Q: What does transition-state theory on r2SCAN+rVV10 give for the reaction [C4H9S]* + Si2Cl6 → Cl* + [C4H9S]Si(SiCl3)Cl2 at a full inhibitor layer of butanethiol (bound by BuSH → C4H9S* + ½ H2; 5.6 per nm²), less one molecule per cell, on bare TiN(100) (1.78 nm² cell, gas at 10 Pa) (remark: not checked against measurements; other bonds change too; the reference layer relaxed to a lower form; with estimated vibrations)?
A: The log₁₀ of the net reaction rate per surface site (s⁻¹) at 250 °C, side reactions ignored is -18.7, the log₁₀ of the net reaction rate per surface site (s⁻¹) at 400 °C, side reactions ignored is -14.8 and the log₁₀ of the net reaction rate per surface site (s⁻¹) at 550 °C, side reactions ignored is -12.3.

Task: estimate the rev-vdW-DF2//r2SCAN+rVV10 result for the reaction CHO2* + H2 → HCOOH + H* at a full inhibitor layer of HCOOH (bound by HCOOH → CHO2* + ½ H2; 7.4 per nm²) on bare (110) face of tungsten (1.48 nm² surface unit cell) (remark: r2SCAN+rVV10 missed its lab check on layers' densities and losses; a higher saddle may lie on the way).
Answer: activation energy E_a referenced to the adsorbed state 0.96 eV and apparent activation energy relative to the separated reactants 0.87 eV